Simulation summary

Compound  Functional  Energy after the jump minus energy before [eV]  Migration energy barrier [eV]
Ga jump along O-Sc-O, with Sc replacing Si⁴⁺, at the model C Si(110)/SiO<sub>2</sub> interface (around site 24, ∠Si-O-Si = 140° and 161°)  PET-MAD (a learned potential)  -0.194  0.82